Calculations on Sr-substituted polar orthorhombic HfO2 with Sr on 3.12% of cation sites and 1.56% of the O sites vacant to compensate it (in-plane lattice fixed to the polar phase's (111) plane at -1% biaxial strain, most stable orientation of this phase, one Hf31SrO63 special quasirandom structure) with DFT-PBEsol (remark: not checked against measurements) yield a short lattice constant of the pseudocubic cell of 5.005 angstrom, an intermediate axis length of the pseudocubic unit cell of 5.048 angstrom and a maximum pseudocubic lattice parameter of 5.217 angstrom.
Calculations on monoclinic P21/c ZrO2 co-doped with Ga (6.25%) and Ta (6.25%) on the cation sublattice (zero pressure, one Zr28Ga2Ta2O64 SQS) with DFT (LDA) (remark: not checked against measurements) yield a short lattice constant of the pseudocubic cell of 5.063 angstrom, an intermediate axis length of the pseudocubic unit cell of 5.139 angstrom and a maximum pseudocubic lattice parameter of 5.241 angstrom.
With DFT (LDA), we obtain for Gd-doped, O-deficient tetragonal Hf0.5Zr0.5O2 (P42/nmc) with Gd on 6.25% of cation sites and compensating vacancies on 1.56% of O sites (in-plane lattice fixed to the polar phase's (111) plane at +1% biaxial strain, most stable orientation of this phase, one Hf15Zr15Gd2O63 special quasirandom structure) (remark: not checked against measurements; the tetragonal cell is distorted, and is tetragonal only on average) a short lattice constant of the pseudocubic cell of 5.064 angstrom, an intermediate axis length of the pseudocubic unit cell of 5.070 angstrom and a maximum pseudocubic lattice parameter of 5.138 angstrom.
With DFT (r2SCAN), we obtain for lanthanum and fluorine co-doped monoclinic HfO2 (P21/c) with cation-site and anion-site dopant fractions of 6.25% and 3.12% respectively (zero pressure, one Hf30La2O62F2 SQS) (remark: not checked against measurements) a short lattice constant of the pseudocubic cell of 5.174 angstrom, an intermediate axis length of the pseudocubic unit cell of 5.206 angstrom and a maximum pseudocubic lattice parameter of 5.345 angstrom.
With r2SCAN+rVV10, we obtain for t-phase HfO2 (space group P42/nmc) with 18.8 cation% Ti (zero pressure, one Hf26Ti6O64 SQS) (remark: not checked against measurements; the tetragonal cell is distorted, and is tetragonal only on average) a short lattice constant of the pseudocubic cell of 5.016 angstrom, an intermediate axis length of the pseudocubic unit cell of 5.016 angstrom and a maximum pseudocubic lattice parameter of 5.219 angstrom.
With r2SCAN+rVV10, we obtain for monoclinic Hf0.5Zr0.5O2, space group P21/c, anion-doped with nitrogen (9.38% of anion sites) and containing 4.69% compensating oxygen vacancies (zero pressure, one Hf16Zr16O55N6 SQS) (remark: not checked against measurements) a short lattice constant of the pseudocubic cell of 5.157 angstrom, an intermediate axis length of the pseudocubic unit cell of 5.170 angstrom and a maximum pseudocubic lattice parameter of 5.300 angstrom.
Calculations on antipolar orthorhombic (Pbca) HfO2 with Ce on 12.5% of the cation sites, with the dopants filling adjacent cation planes in turn, normal to the polar phase's c axis (Hf28Ce4O64 cell at its equilibrium lattice parameters) with DFT-PBEsol yield a short lattice constant of the pseudocubic cell of 5.053 angstrom, an intermediate axis length of the pseudocubic unit cell of 5.100 angstrom and a maximum pseudocubic lattice parameter of 5.252 angstrom.
With DFT-PBEsol, we obtain for Ba-substituted polar orthorhombic HfO2 with Ba on 3.12% of cation sites and 1.56% of the O sites vacant to compensate it (in-plane lattice fixed to the polar phase's (001) plane at 0% biaxial strain, most stable orientation of this phase, one Hf31BaO63 special quasirandom structure) (remark: not checked against measurements) a short lattice constant of the pseudocubic cell of 5.020 angstrom, an intermediate axis length of the pseudocubic unit cell of 5.069 angstrom and a maximum pseudocubic lattice parameter of 5.249 angstrom.
With DFT (LDA), we obtain for tetragonal HfO2 in P42/nmc with Y at 12.5% and Si at 6.25% of the cation sites and O vacancies at 3.12% of the O sites for charge neutrality (zero pressure, one Hf26Y4Si2O62 SQS) (remark: not checked against measurements) a short lattice constant of the pseudocubic cell of 5.038 angstrom, an intermediate axis length of the pseudocubic unit cell of 5.066 angstrom and a maximum pseudocubic lattice parameter of 5.069 angstrom.
With DFT-PBEsol, we obtain for tetragonal ZrO2:Sr,Mo (P42/nmc, 6.25% Sr and 6.25% Mo relative to all cations) (zero pressure, one Zr28Sr2Mo2O64 SQS) (remark: not checked against measurements) a short lattice constant of the pseudocubic cell of 5.098 angstrom, an intermediate axis length of the pseudocubic unit cell of 5.133 angstrom and a maximum pseudocubic lattice parameter of 5.201 angstrom.
Calculations on Y-doped m-Hf0.5Zr0.5O2 (P21/c), 12.5 cat% Y, with 3.12% compensating O vacancies (zero pressure, one Hf14Zr14Y4O62 SQS) with DFT (r2SCAN) yield a short lattice constant of the pseudocubic cell of 5.179 angstrom, an intermediate axis length of the pseudocubic unit cell of 5.222 angstrom and a maximum pseudocubic lattice parameter of 5.336 angstrom.
With r2SCAN+rVV10, we obtain for tetragonal (P42/nmc) Hf0.5Zr0.5O2 with Ti on 12.5% of the cation sites (clamped to the polar phase's (001) plane at 0% biaxial strain, in its own lowest orientation, one quasi-random Hf14Zr14Ti4O64 cell) (remark: not checked against measurements; the tetragonal cell is distorted, and is tetragonal only on average) a short lattice constant of the pseudocubic cell of 4.996 angstrom, an intermediate axis length of the pseudocubic unit cell of 5.063 angstrom and a maximum pseudocubic lattice parameter of 5.236 angstrom.